Simulation summary

rev-vdW-DF2 gives the CF4/Ir(100) adsorption system (remark: this method missed its lab check on binding energies) a harmonic ΔG_ads at 200 °C, 10 Pa of 0.89 eV, a harmonic ΔG_ads at 300 °C, 10 Pa of 1.09 eV and a harmonic ΔG_ads at 400 °C, 10 Pa of 1.29 eV. r²SCAN+rVV10//rev-vdW-DF2 gives Al(N(CH3)2)2(iPr-amd) adsorbed on Al/Cu-terminated η2-CuAl(001) (axes b < c < a) (iPr-amd: N,N'-diisopropylacetamidinate) (remark: the same calculation in rev-vdW-DF2 missed its lab check on binding energies) a harmonic ΔG_ads at 200 °C, 10 Pa of -1.01 eV, a harmonic ΔG_ads at 300 °C, 10 Pa of -0.65 eV and a harmonic ΔG_ads at 400 °C, 10 Pa of -0.28 eV. r²SCAN+rVV10//rev-vdW-DF2 gives cyclic surface species [CH2CH2CH2CH2CH2] on the Al termination of Ni2Al3(10-11) (remark: the same calculation in rev-vdW-DF2 missed its lab check on binding energies) a harmonic ΔG_ads at 200 °C, 10 Pa of 0.70 eV, a harmonic ΔG_ads at 300 °C, 10 Pa of 0.93 eV and a harmonic ΔG_ads at 400 °C, 10 Pa of 1.15 eV. RPBE//rev-vdW-DF2 predicts that CO2 on Si/Ti-terminated Ti5Si3(0001) (remark: the same calculation in rev-vdW-DF2 missed its lab check on binding energies; the program warned about an electronic state) has a harmonic ΔG_ads at 200 °C, 10 Pa of -0.28 eV, a harmonic ΔG_ads at 300 °C, 10 Pa of -0.04 eV and a harmonic ΔG_ads at 400 °C, 10 Pa of 0.21 eV. r²SCAN+rVV10//rev-vdW-DF2 gives CH3C(CH2)NH2 adsorbed on Pt(111) (remark: the same calculation in rev-vdW-DF2 missed its lab check on binding energies) a harmonic ΔG_ads at 200 °C, 10 Pa of -0.94 eV, a harmonic ΔG_ads at 300 °C, 10 Pa of -0.63 eV and a harmonic ΔG_ads at 400 °C, 10 Pa of -0.33 eV. rev-vdW-DF2 gives ring adsorbate cyclo[CH2CHCHCH2CHCHCHCH] on θ-CuAl2(101) (Al/Cu-terminated) (remark: this method missed its lab check on binding energies; the surface itself rearranges) a harmonic ΔG_ads at 200 °C, 10 Pa of 0.31 eV, a harmonic ΔG_ads at 300 °C, 10 Pa of 0.61 eV and a harmonic ΔG_ads at 400 °C, 10 Pa of 0.90 eV. r²SCAN+rVV10//rev-vdW-DF2 predicts that tmeda adsorbed on Al-terminated NiAl(100) (tmeda: tetramethylethylenediamine) (remark: the same calculation in rev-vdW-DF2 missed its lab check on binding energies) has a harmonic ΔG_ads at 200 °C, 10 Pa of -0.33 eV, a harmonic ΔG_ads at 300 °C, 10 Pa of -0.03 eV and a harmonic ΔG_ads at 400 °C, 10 Pa of 0.28 eV. optB88-vdW//rev-vdW-DF2 predicts that C2H6 adsorbed on Rh(100) (remark: the same calculation in rev-vdW-DF2 missed its lab check on binding energies) has a harmonic ΔG_ads at 200 °C, 10 Pa of 0.59 eV, a harmonic ΔG_ads at 300 °C, 10 Pa of 0.79 eV and a harmonic ΔG_ads at 400 °C, 10 Pa of 0.98 eV. optB88-vdW//rev-vdW-DF2 gives N2 adsorbed on Al/Ru-terminated RuAl(110) (remark: the same calculation in rev-vdW-DF2 missed its lab check on binding energies) a harmonic ΔG_ads at 200 °C, 10 Pa of 0.19 eV, a harmonic ΔG_ads at 300 °C, 10 Pa of 0.41 eV and a harmonic ΔG_ads at 400 °C, 10 Pa of 0.62 eV.